We ran r²SCAN+U+rVV10 on MnSiF$_6$·6H$_2$O (P$\bar{3}$) and found that its per-atom electron population of the occupied O(2p) states is 5.1, its centre of gravity of the occupied O 2p states with respect to the top of the valence band is -5.02 eV, its per-atom electron population of the occupied F(2p) states is 5.6 and its centre of gravity of the occupied F 2p states with respect to the top of the valence band is -5.21 eV.

We ran DFT-r2SCAN on Bi1 Mn1 Pd14 (P4/mmm) and found that its per-atom electron population of the occupied Mn(3d) states is 5.4, its occupied Mn 3d band centre relative to E$_F$ is -2.99 eV, its per-atom electron population of the occupied Pd(4d) states is 9.3, its occupied Pd 4d band centre relative to E$_F$ is -2.50 eV, its per-atom electron population of the occupied Bi(6s) states is 1.6 and its occupied Bi 6s band centre relative to E$_F$ is -11.68 eV.

When HfCo2P2 (I4/mmm) is calculated with DFT-r2SCAN, the per-atom electron population of the occupied Hf(5d) states is 3.2, the occupied Hf 5d band centre relative to E$_F$ is -4.01 eV, the per-atom electron population of the occupied Co(3d) states is 8.0, the occupied Co 3d band centre relative to E$_F$ is -2.86 eV, the per-atom electron population of the occupied P(3p) states is 3.6 and the occupied P 3p band centre relative to E$_F$ is -6.41 eV.

We ran r²SCAN+rVV10 on Ce1 H2 I4 Y1 (P$\bar{6}$m2) and found that its per-atom electron population of the occupied I(5p) states is 5.2 and its centre of gravity of the occupied I 5p states with respect to the top of the valence band is -3.13 eV.

We ran r²SCAN+rVV10 on C$_6$H$_7$N$_3$O (C2/c) and found that its per-atom electron population of the occupied N(2p) states is 3.7 and its centre of gravity of the occupied N 2p states with respect to the top of the valence band is -4.63 eV.

When Rb2BiWO4(PO4) (Ibca) is calculated with DFT-r2SCAN, the per-atom electron population of the occupied Rb(4p) states is 6.0, the centre of gravity of the occupied Rb 4p states with respect to the top of the valence band is -8.69 eV, the per-atom electron population of the occupied Bi(6s) states is 1.9, the centre of gravity of the occupied Bi 6s states with respect to the top of the valence band is -7.45 eV, the per-atom electron population of the occupied Bi(6p) states is 1.2 and the centre of gravity of the occupied Bi 6p states with respect to the top of the valence band is -4.09 eV.

We ran DFT-r2SCAN on I4 O12 Pd1 Ra1 (P1) and found that its per-atom electron population of the occupied Pd(4d) states is 8.5, its centre of gravity of the occupied Pd 4d states with respect to the top of the valence band is -1.19 eV, its per-atom electron population of the occupied I(5p) states is 2.2, its centre of gravity of the occupied I 5p states with respect to the top of the valence band is -5.63 eV, its per-atom electron population of the occupied O(2p) states is 4.9 and its centre of gravity of the occupied O 2p states with respect to the top of the valence band is -3.02 eV.

When C$_{11}$H$_{18}$O$_3$ (P2$_1$) is calculated with r²SCAN+rVV10, the per-atom electron population of the occupied C(2p) states is 2.9, the centre of gravity of the occupied C 2p states with respect to the top of the valence band is -4.25 eV, the per-atom electron population of the occupied H(1s) states is 0.7, the centre of gravity of the occupied H 1s states with respect to the top of the valence band is -4.60 eV, the per-atom electron population of the occupied O(2p) states is 4.6 and the centre of gravity of the occupied O 2p states with respect to the top of the valence band is -3.78 eV.

We ran r²SCAN+rVV10 on Ba2 Ga1 Te1 (Cmcm) and found that its per-atom electron population of the occupied Te(5s) states is 1.9, its occupied Te 5s band centre relative to E$_F$ is -11.27 eV, its per-atom electron population of the occupied Te(5p) states is 5.4 and its occupied Te 5p band centre relative to E$_F$ is -3.00 eV.

When Li3ScBr4Cl2 (C2) is calculated with DFT-r2SCAN, the per-atom electron population of the occupied Sc(3d) states is 1.5, the per-atom electron population of the occupied Br(4p) states is 5.6, the centre of gravity of the occupied Br 4p states with respect to the top of the valence band is -1.30 eV, the per-atom electron population of the occupied Cl(3p) states is 5.6 and the centre of gravity of the occupied Cl 3p states with respect to the top of the valence band is -2.22 eV.

When Ac1 O6 Re1 Tl2 (C2/m) is calculated with DFT-r2SCAN, the per-atom electron population of the occupied Tl(6s) states is 1.7, the centre of gravity of the occupied Tl 6s states with respect to the top of the valence band is -3.44 eV, the per-atom electron population of the occupied Tl(6p) states is 0.5, the centre of gravity of the occupied Tl 6p states with respect to the top of the valence band is -2.81 eV, the per-atom electron population of the occupied Ac(6d) states is 1.2 and the centre of gravity of the occupied Ac 6d states with respect to the top of the valence band is -3.64 eV.

We ran r²SCAN+rVV10 on Sb1 Se3 Sn1 (P2$_1$/m) and found that its per-atom electron population of the occupied Sn(5s) states is 1.6, its occupied Sn 5s band centre relative to E$_F$ is -6.64 eV, its per-atom electron population of the occupied Sn(5p) states is 1.9, its per-atom electron population of the occupied Sb(5s) states is 1.9, its occupied Sb 5s band centre relative to E$_F$ is -8.77 eV and its per-atom electron population of the occupied Sb(5p) states is 2.5.

When TiSbSe3 (Pnma) is calculated with r²SCAN+rVV10, the per-atom electron population of the occupied Ti(3d) states is 2.7, the occupied Ti 3d band centre relative to E$_F$ is -2.44 eV, the per-atom electron population of the occupied Sb(5s) states is 1.9, the occupied Sb 5s band centre relative to E$_F$ is -9.44 eV, the per-atom electron population of the occupied Sb(5p) states is 2.5 and the per-atom electron population of the occupied Se(4p) states is 4.5.

We ran r²SCAN+rVV10 on C16H13ClO3 (P-1) and found that its per-atom electron population of the occupied Cl(3p) states is 5.1 and its centre of gravity of the occupied Cl 3p states with respect to the top of the valence band is -3.73 eV.

When Be1 Hg1 O2 (I$\bar{4}$2d) is calculated with DFT-r2SCAN, the per-atom electron population of the occupied Hg(5d) states is 9.9, the centre of gravity of the occupied Hg 5d states with respect to the top of the valence band is -5.44 eV, the per-atom electron population of the occupied O(2p) states is 5.0 and the centre of gravity of the occupied O 2p states with respect to the top of the valence band is -2.62 eV.

When O5 Si1 V1 Zn1 (P$\bar{1}$) is calculated with r²SCAN+U, the per-atom electron population of the occupied Zn(3d) states is 9.9, the centre of gravity of the occupied Zn 3d states with respect to the top of the valence band is -5.38 eV, the per-atom electron population of the occupied V(3d) states is 2.9, the centre of gravity of the occupied V 3d states with respect to the top of the valence band is -3.45 eV, the per-atom electron population of the occupied Si(3p) states is 0.9 and the centre of gravity of the occupied Si 3p states with respect to the top of the valence band is -5.46 eV.

When Ag1 Pd8 Te2 (C2/m) is calculated with DFT-r2SCAN, the per-atom electron population of the occupied Pd(4d) states is 9.3, the occupied Pd 4d band centre relative to E$_F$ is -2.55 eV, the per-atom electron population of the occupied Ag(4d) states is 9.8, the occupied Ag 4d band centre relative to E$_F$ is -4.12 eV, the per-atom electron population of the occupied Te(5s) states is 1.7 and the occupied Te 5s band centre relative to E$_F$ is -12.43 eV.

When C9H16O4 (C2/c) is calculated with r²SCAN+rVV10, the per-atom electron population of the occupied C(2p) states is 2.8, the centre of gravity of the occupied C 2p states with respect to the top of the valence band is -3.72 eV, the per-atom electron population of the occupied H(1s) states is 0.7, the centre of gravity of the occupied H 1s states with respect to the top of the valence band is -4.06 eV, the per-atom electron population of the occupied O(2p) states is 4.7 and the centre of gravity of the occupied O 2p states with respect to the top of the valence band is -3.27 eV.

We ran r²SCAN+U on O4 W1 Zr1 (I4$_1$/amd) and found that its per-atom electron population of the occupied Zr(4d) states is 1.6, its centre of gravity of the occupied Zr 4d states with respect to the top of the valence band is -4.94 eV, its per-atom electron population of the occupied W(5d) states is 3.5, its centre of gravity of the occupied W 5d states with respect to the top of the valence band is -3.47 eV, its per-atom electron population of the occupied O(2p) states is 4.9 and its centre of gravity of the occupied O 2p states with respect to the top of the valence band is -4.05 eV.

We ran DFT-r2SCAN on Cu3 Ga4 Hf2 (Cmce) and found that its per-atom electron population of the occupied Hf(5d) states is 3.2, its occupied Hf 5d band centre relative to E$_F$ is -2.24 eV, its per-atom electron population of the occupied Cu(3d) states is 9.7, its occupied Cu 3d band centre relative to E$_F$ is -3.70 eV, its per-atom electron population of the occupied Ga(4s) states is 1.1 and its occupied Ga 4s band centre relative to E$_F$ is -7.03 eV.

We ran r²SCAN+rVV10 on Dy(H2PO2)3 (C2/m) and found that its per-atom electron population of the occupied O(2p) states is 5.0 and its centre of gravity of the occupied O 2p states with respect to the top of the valence band is -2.36 eV.

When Br1 H1 Pa1 Te1 (R3m) is calculated with r²SCAN+rVV10, the per-atom electron population of the occupied Pa(6d) states is 2.5, the occupied Pa 6d band centre relative to E$_F$ is -4.36 eV, the per-atom electron population of the occupied Pa(5f) states is 1.8, the occupied Pa 5f band centre relative to E$_F$ is -1.44 eV, the per-atom electron population of the occupied H(1s) states is 1.0 and the occupied H 1s band centre relative to E$_F$ is -4.96 eV.

We ran DFT-r2SCAN on Cu2 In7 La3 (Cmmm) and found that its per-atom electron population of the occupied In(5s) states is 1.1, its occupied In 5s band centre relative to E$_F$ is -5.41 eV, its per-atom electron population of the occupied In(5p) states is 2.1 and its occupied In 5p band centre relative to E$_F$ is -2.27 eV.

When As4 Ti3 Zr1 (P3m1) is calculated with DFT-r2SCAN, the per-atom electron population of the occupied Zr(4d) states is 3.1, the occupied Zr 4d band centre relative to E$_F$ is -3.05 eV, the per-atom electron population of the occupied Ti(3d) states is 2.9, the occupied Ti 3d band centre relative to E$_F$ is -2.50 eV, the per-atom electron population of the occupied As(4s) states is 1.6 and the occupied As 4s band centre relative to E$_F$ is -11.68 eV.